* AlScPAs (Cc): GGA-PBEsol enthalpy of formation -0.64 eV per atom
* Al3Ru4Ta (P4/mmm): r²SCAN enthalpy of formation -0.79 eV per atom
* CuGe2As3 (Cc): GGA-PBEsol enthalpy of formation -0.01 eV per atom
* Ca6Mg3CdAl2 (I4mm): r2SCAN+SOC enthalpy of formation -0.17 eV per atom
* Hg2Cd3MgSe6 (P3m1): r²SCAN enthalpy of formation -0.71 eV per atom
* Ag2Pt3 (P-3m1): GGA-PBEsol enthalpy of formation 0.00 eV per atom
* BaAg5 (F-43m): PBEsol+D3(BJ) (remark: doubtful: it includes the strain energy of another functional's geometry) enthalpy of formation -0.03 eV per atom
* Ru3WTa2 (Amm2): r²SCAN enthalpy of formation -0.09 eV per atom
* Zn7Se4S2Te (Cm): PBEsol+D3(BJ) (remark: doubtful: it includes the strain energy of another functional's geometry) enthalpy of formation -0.54 eV per atom
* NiMo (Pmma): GGA-PBEsol enthalpy of formation -0.04 eV per atom
* Fe6BSi2 (P-62m): LDA (remark: doubtful: it includes the strain energy of another functional's geometry) enthalpy of formation -0.39 eV per atom
* TiHfSi (Ima2): GGA-PBEsol enthalpy of formation -0.74 eV per atom
* AgSr2As (Fm-3m): MACE-MPA-0 (machine-learned potential) enthalpy of formation -0.70 eV per atom
* CuIrCaSi2 (I-4m2): GGA-PBEsol enthalpy of formation -0.64 eV per atom
* AlInO3 (R3c): GGA-PBEsol enthalpy of formation -2.36 eV per atom
* TlLiCl2 (Cmcm): r²SCAN enthalpy of formation -1.62 eV per atom
* Al4YSr (I-4m2): MS-B86bl enthalpy of formation -0.28 eV per atom
* CoMo4Si (I422): MACE-MPA-0 (machine-learned potential) enthalpy of formation -0.18 eV per atom
* Sc4NO3 (Pm-3m): OFR2 enthalpy of formation -2.85 eV per atom
* MgInZr8Ag2 (I4/mmm): r2SCAN+SOC (remark: doubtful: it includes the strain energy of another functional's geometry) enthalpy of formation -0.14 eV per atom
* Ti6AuPd (Pm-3): rev-vdW-DF2 enthalpy of formation -0.37 eV per atom
* CaPdZn6 (P4/mmm): MACE-MPA-0 (machine-learned potential) enthalpy of formation -0.23 eV per atom
* ordered KSe0.75S0.25 (P3m1): HSE06 enthalpy of formation -1.03 eV per atom
* Mn5Ni (P-62m): OFR2 enthalpy of formation 0.04 eV per atom
* GaLiSSe (I2_12_12_1): OFR2 enthalpy of formation -1.03 eV per atom
* MoRe2S5Te (Cm): r2SCAN+D3(BJ) enthalpy of formation -0.55 eV per atom
* Ag2CsBr3 (Immm): GGA-PBEsol enthalpy of formation -0.91 eV per atom
* ordered In0.5Ga0.5S (I4/mcm): HSE06 enthalpy of formation -0.68 eV per atom
* PtZnTiMg (F-43m): AM05 (remark: doubtful: it includes the strain energy of another functional's geometry) enthalpy of formation -0.55 eV per atom
* Hg4CdSe2Te3 (R3m): r²SCAN enthalpy of formation -0.28 eV per atom
* AlCdSiN3 (P2_1): r2SCAN+rVV10 enthalpy of formation -1.09 eV per atom
* B3As2Sb (P3m1): SCAN+rVV10 enthalpy of formation 0.13 eV per atom